First-principles data

When an H atom (of a hydroxyl; nearest O at 0.994 and 1.62 Å; its O has Ga at 1.87 Å (which has 5 O), Ga at 1.94 Å (5 O)) at interstitial H (charge +1; as a hydroxyl; nearest metals Ga at 2.4 Å, Ga at 2.4 Å, Ga at 2.6 Å, Zn at 2.7 Å and Zn at 3.1 Å) in gallium zinc oxide (amorphous, 5 Ga per 1 Zn) is calculated with HSE06 on r²SCAN geometries (remark: such values missed their lab check, which had only other elements; a learned potential made the glass), the quadrupole coupling C_Q of ²H is 0.200 MHz and the field-gradient asymmetry η is 0.16. When an H atom (neighbours Zn at 1.67 Å (which has 3 O), Zn at 1.76 Å (3 O); nearest O at 2.72 and 2.75 Å) at interstitial H (charge -1; as H on metal; nearest metals Zn at 1.7 Å, Zn at 1.8 Å, Zn at 2.7 Å, Zn at 3.0 Å and Zn at 3.3 Å) in gallium zinc oxide (amorphous, 1 Ga per 2 Zn) is calculated with DFT (r2SCAN) (remark: such values missed their lab check, which had only other elements; a learned potential made the glass; usually not the lowest form at this charge; includes a lasting rearrangement of the glass), the quadrupole coupling C_Q of ²H is 0.071 MHz and the field-gradient asymmetry η is 0.09. We ran DFT (r2SCAN) on an H atom (of a hydroxyl; nearest O at 0.979 and 2.03 Å; its O has In at 2.25 Å (which has 5 O), In at 2.27 Å (5 O), In at 2.51 Å (7 O)) at interstitial H (charge +1; as a hydroxyl; nearest metals Zn at 2.5 Å, In at 2.5 Å, In at 2.8 Å, In at 2.9 Å and Ga at 2.9 Å) in amorphous In-Ga-Zn oxide (In:Ga:Zn = 3:1:2) (remark: such values missed their lab check, which had only other elements; a learned potential made the glass) and found that its quadrupole coupling C_Q of ²H is 0.259 MHz and its field-gradient asymmetry η is 0.05. We ran LAK on r²SCAN geometries on an H atom (neighbours Ga at 1.71 Å (which has 3 O), Ga at 1.71 Å (3 O); nearest O at 2.81 and 2.81 Å) at an O vacancy holding two H (charge +2; as one H on metal and a hydroxyl; the missing O was bonded to 3 Ga; nearest metals Ga at 1.9 Å, Ga at 1.9 Å, Ga at 3.1 Å, Ga at 3.8 Å and Ga at 3.9 Å) in indium gallium oxide (amorphous, 1 In per 5 Ga) (remark: such values missed their lab check, which had only other elements; a learned potential made the glass) and found that its quadrupole coupling C_Q of ²H is 0.075 MHz and its field-gradient asymmetry η is 0.34. We ran HSE06 on r²SCAN geometries on an H atom (neighbours Zn at 1.75 Å (which has 3 O), In at 1.77 Å (4 O), Zn at 1.91 Å (4 O); nearest O at 2.44 and 2.64 Å) at an O vacancy holding one H (charge -1; as H on metal; the missing O was bonded to 1 In, 1 Ga and 2 Zn; nearest metals Zn at 1.3 Å, Ga at 1.9 Å, Zn at 1.9 Å, In at 2.6 Å and Ga at 3.2 Å) in melt-quenched amorphous InGaZnO₄ (quench rate 3 K/ps) (remark: such values missed their lab check, which had only other elements; a learned potential made the glass; it may ionize in a larger cell; metals trap two of the electrons, and in HSE06 such forms are almost never as stable as charge +1) and found that its quadrupole coupling C_Q of ²H is 0.055 MHz and its field-gradient asymmetry η is 0.63. When an H atom (of a hydroxyl; nearest O at 0.971 and 2.20 Å; its O has In at 2.23 Å (which has 6 O), In at 2.26 Å (5 O)) at interstitial H (charge +1; as a hydroxyl; nearest metals In at 2.6 Å, In at 2.6 Å, In at 2.8 Å, Ga at 2.8 Å and Ga at 3.0 Å) in amorphous In-Ga oxide (In:Ga = 2:1) is calculated with DFT (r2SCAN) (remark: such values missed their lab check, which had only other elements; a learned potential made the glass), the quadrupole coupling C_Q of ²H is 0.285 MHz and the field-gradient asymmetry η is 0.08. When an H atom (of a hydroxyl; nearest O at 0.972 and 2.11 Å; its O has Zn at 1.90 Å (which has 4 O), Zn at 2.18 Å (5 O), Zn at 2.30 Å (5 O)) at interstitial H (charge -1; as a hydroxyl; nearest metals Zn at 2.4 Å, Zn at 2.7 Å, Zn at 2.7 Å, In at 2.8 Å and In at 2.9 Å) in indium zinc oxide (amorphous, 2 In per 1 Zn) is calculated with DFT (r2SCAN) (remark: such values missed their lab check, which had only other elements; a learned potential made the glass; it may ionize in a larger cell; metals trap two of the electrons, and in HSE06 such forms are almost never as stable as charge +1; includes a lasting rearrangement of the glass), the quadrupole coupling C_Q of ²H is 0.276 MHz and the field-gradient asymmetry η is 0.03. We ran LAK on r²SCAN geometries on an H atom (of a hydroxyl; nearest O at 0.971 and 2.27 Å; its O has In at 2.24 Å (which has 6 O), In at 2.42 Å (5 O), In at 2.51 Å (5 O)) at an O vacancy holding two H (charge +2; as one H on metal and a hydroxyl; the missing O was bonded to 3 In; nearest metals In at 2.0 Å, In at 2.3 Å, In at 2.7 Å, Zn at 2.8 Å and In at 3.5 Å) in indium zinc oxide (amorphous, 5 In per 1 Zn) (remark: such values missed their lab check, which had only other elements; a learned potential made the glass) and found that its quadrupole coupling C_Q of ²H is 0.284 MHz and its field-gradient asymmetry η is 0.08.